First-principles data

## α-cristobalite SiO₂(101) slab bearing 4.9 single silanols (≡Si-OH) per square nanometer of surface, band of the bend of OH bonded to Ru and Si (one mode per cell) at the reacting site after the step O-H* + RuCp2 → O-Ru(C5H5)* + CpH, supercell cross-section 1.6 nm²
r2SCAN+rVV10 results
remark: such values missed their lab check in r2SCAN+rVV10; the product may have lower forms
harmonic frequency: 973 cm-1